Within r2SCAN+D3(BJ)-ATM+SOC, a germanium atom occupying an aluminum lattice site (Ge(Al)) in tetragonal Al2ZrSc9 [P4/mmm] (sublattice concentration 1/4) is found to have a substitution energy E_sub of -0.64 eV. Within r2SCAN+D3(BJ), neutral antisite gold on the tin sublattice (Au(Sn)) (site 4 of 4) in trigonal Sn8Cu5Au3 [P-3m1] (supercell size: 48 atoms, reference: pure elements) (remark: doubtful: it includes the strain energy of another functional's geometry) is found to have a ΔEf of 0.33 eV. A (100)-oriented surface of PbFCl-type BaFCl (8.7 Å thick film) was studied in DFT-r2SCAN, where its ionisation energy equals 6.60 eV. Within DFT-HSE06, a (11-20)-oriented surface of rhombohedral ordered In0.2Ga0.8P0.8As0.2 [R3m] (3.9 Å thick film) is found to have a conduction band minimum below the vacuum level of 3.43 eV. Within DFT-PBEsol, a neutral nitrogen vacancy (Vac(N)) (site 2 of 4) in monoclinic Mo5V3N8 [P2/m] (32-atom supercell) is found to have a N(E) within ~0.4 eV of EF of 0.406 states/eV per atom. A (110)-oriented surface of orthorhombic Pd4MoNb [Pmmm] (6.8 Å thick film) was studied in DFT-r2SCAN, where its N(E) within ~0.2 eV of EF equals 0.773 states/eV per atom. Within DFT-r2SCAN, a neutral Po vacancy in La4PoTe3 [Pm-3m] (32-atom cell, from the pure elements) is found to have a ΔEf of 3.66 eV. orthorhombic Mo2WNb3 [Cmmm] was studied in DFT-r2SCAN, where its formation energy per atom equals -0.09 eV/atom.